DFT results

Within r²SCAN, orthorhombic MgRuSi [Fmmm, #69] is found to have a magnitude of C_Q(Ru) of 47.5 MHz, a maximum ruthenium nuclear quadrupole resonance (NQR) frequency of 14.2 MHz, a V_zz(Si) of 8.10 ×10²¹ V/m² and a silicon electric field gradient (EFG) asymmetry parameter of 0.48.
tetragonal Na₂LiAsSe₄ [I4̄, #82] was studied in r2SCAN+rVV10, where its effective mass of holes in the a–b plane equals 1.7 mₑ and its hole eff. mass (c direction) equals 0.73 mₑ.
Within r2SCAN+rVV10, HfSbTe [Immm] is found to have a real part of the relative permittivity at 633 nm of 8.9 and an imaginary part of the relative permittivity at 633 nm of 17.
tetragonal BaPt₂GaSn [P4/nmm, #129] was studied in r²SCAN, where its ρλ along the worst axis equals 34.1 ×10⁻¹⁶ Ω m².
tetragonal LaAg₂Ga₂ [I4/mmm, #139] was studied in r²SCAN, where its volume per atom equals 21 Å3/atom.
monoclinic MnAsSe [P2₁/c, #14] was studied in r²SCAN, where its V_zz(Mn) equals 0.75 ×10²¹ V/m², its manganese electric field gradient (EFG) asymmetry parameter equals 0.47, its magnitude of C_Q(Mn) equals 6.01 MHz, its maximum manganese nuclear quadrupole resonance (NQR) frequency equals 1.73 MHz, its V_zz(As) equals 29.1 ×10²¹ V/m² and its arsenic electric field gradient (EFG) asymmetry parameter equals 0.19.
Within r²SCAN, monoclinic TlHg₃F₇ [C2/m, #12] is found to have a mean Bader basin volume V_Bader of Tl of 27.4 Å^3, a mean Bader basin volume V_Bader of Hg of 18.2 Å^3 and a mean Bader basin volume V_Bader of F of 13.9 Å^3.
orthorhombic Ba₂Pt₃In₅ [Ibam, #72] was studied in r²SCAN, where its mean net atomic charge of Ba from Bader analysis equals 1.31 e, its mean net atomic charge of Pt from Bader analysis equals -1.28 e and its mean net atomic charge of In from Bader analysis equals 0.24 e.
Within r2SCAN+rVV10 shifted to the HSE06 gap, Cs2CuBrCl6 [I4/mmm] is found to have a static index of refraction (electronic only) of 2.55, an optical dielectric constant of 6.51, an optical birefringence (λ → ∞) of 0.491, a double refraction for 589 nm light of 1.587, a photon energy hν at the 1 per micron onset of direct absorption of 1.37 eV and a theoretical energy difference ΔE (absorption onset minus band gap) of 0.00 eV.
Within r2SCAN+rVV10, triclinic AuGaTe₂ [P1, #1] is found to have a mean net atomic charge of Au from Bader analysis of -0.34 e, a mean net atomic charge of Ga from Bader analysis of 0.73 e and a mean net atomic charge of Te from Bader analysis of -0.19 e.
tetragonal AgBiMo₂O₈ [I4̄, #82] was studied in r²SCAN, where its K/μ equals 3.03, its P-wave velocity V_P equals 4.41 km/s, its shear-wave speed c_s equals 2.11 km/s, its average speed of sound equals 2.37 km/s, its T_Debye equals 298 K and its minimum lattice thermal conductivity equals 0.85 W/(m·K).
monoclinic Rb₆AlAs₃ [P2₁/m, #11] was studied in r2SCAN+rVV10, where its electron effective mass m_n* (density of states) equals 0.23 mₑ, its N_c at room temperature equals 2.8e+18 cm⁻³, its energy of the next conduction band above the lowest one equals 0.92 eV, its valence-band hole effective mass equals 1.8 mₑ, its hole DOS effective mass equals 1.7 mₑ and its valence-band effective DOS at room temperature equals 5.8e+19 cm⁻³.